First-principles data

Q: What does r2SCAN give for the Cl-N pair (Cl on Cu's site and interstitial N) in Cu (Fm-3m) (108-site supercell, 3.25 Å apart, sharing no host neighbours, N beside 6 Cu)?
A: The shortest N-Cu interatomic distance is 1.90 Å.